r2SCAN predicts that Pd3PtSi4 (Pm) has a bulk modulus K of 169 GPa. r2SCAN predicts that SmPS4 (I41/acd) has a bulk modulus K of 42 GPa. r2SCAN predicts that TaNbPd2 (P4/mmm) has a bulk modulus K of 213 GPa. r2SCAN predicts that Y2RuGa3 (R-3m) has a bulk modulus K of 109 GPa. r2SCAN gives HfRhIr2 (P4/mmm) a bulk modulus K of 280 GPa. r2SCAN predicts that Ba3InAlSn2 (Imm2) has a bulk modulus K of 33 GPa. r2SCAN predicts that ThRh2B2C (I4/mmm) has a bulk modulus K of 230 GPa. r2SCAN predicts that CaWN3 (C2/m) has a bulk modulus K of 125 GPa. r2SCAN gives RuP (Pnma) a bulk modulus K of 207 GPa. r2SCAN gives CuNpSe2 (P2_1/c) a bulk modulus K of 66 GPa. r2SCAN+rVV10 predicts that Cd(OH)Cl (cadmium hydroxide chloride) (P6_3mc) has a bulk modulus K of 51 GPa. r2SCAN predicts that BaAu3Ga (P4/nmm) has a bulk modulus K of 72 GPa.